Computed values

Q: What does r2SCAN+D3(BJ) give for a neutral Sb vacancy in Cs4RbCuSb2 (R-3m) (32-atom cell, from the pure elements)?
A: The defect formation energy is 3.74 eV.

Q: What does PBEsol+SOC give for a neutral germanium monovacancy (site 3 of 3) in Sn₂Ge₃Si₇ (Pm) (24-atom supercell, referenced to the pure elements) (remark: doubtful: it includes the strain energy of another functional's geometry)?
A: The defect formation energy is 2.06 eV.

Q: What does mBEEF give for neutral helium in an interstitial position in BaCuO₂ (barium cuprate) (P3₁21) (36-atom supercell, referenced to the pure elements) (remark: doubtful: it includes the strain energy of another functional's geometry)?
A: The defect formation energy is 0.57 eV.

Q: What does GGA-PBEsol give for a neutral Pb vacancy (site 2 of 3) in MgPb6S7 (P-1) (28-atom cell, from the pure elements)?
A: The defect formation energy is 2.24 eV.

Task: estimate the r2SCAN+D3(BJ)-ATM+SOC result for a neutral Ag vacancy (next to 6 Ag, 4 Au and 2 Pt) in PtAuAg2 (Pmm2) (32-atom cell, from the pure elements) (remark: doubtful: it includes the strain energy of another functional's geometry).
Answer: defect formation energy 1.13 eV

Task: estimate the OFR2 result for neutral hydrogen in an interstitial position in Sc₄AsSb₃ (Cmmm) (32-atom supercell, referenced to the pure elements) (remark: doubtful: it includes the strain energy of another functional's geometry).
Answer: defect formation energy 0.92 eV

Task: estimate the HSE result for a neutral phosphorus antisite on the cobalt site in LiCoPO₄ (lithium cobalt(II) phosphate) (C2/c) (42-atom supercell, referenced to the pure elements) (remark: doubtful: it includes the strain energy of another functional's geometry).
Answer: defect formation energy 5.99 eV

Task: estimate the PET-MAD-S 1.6 (machine-learned potential) result for the neutral indium self-interstitial in SnInLa₁₄ (P4/mmm) (32-atom supercell, referenced to the pure elements).
Answer: defect formation energy -0.66 eV